Calculated properties

According to optB88-vdW//rev-vdW-DF2, an adlayer of Cp on Si-terminated CoSi2(111) (lateral cell area: 1.49 nm²) (remark: not checked against measurements) has an average formation energy per adsorbate with respect to CH4 and H2 gases, 0.7 adsorbates/nm² of 5.44 eV, an average formation energy per adsorbate with respect to CH4 and H2 gases, 1.3 adsorbates/nm² of 5.49 eV, an average formation energy per adsorbate with respect to CH4 and H2 gases, 2.0 adsorbates/nm² of 5.50 eV, an average formation energy per adsorbate with respect to CH4 and H2 gases, 2.7 adsorbates/nm² of 5.54 eV, an average formation energy per adsorbate with respect to CH4 and H2 gases, 4.0 adsorbates/nm² of 5.77 eV and an average formation energy per adsorbate with respect to CH4 and H2 gases, 4.7 adsorbates/nm² of 5.86 eV.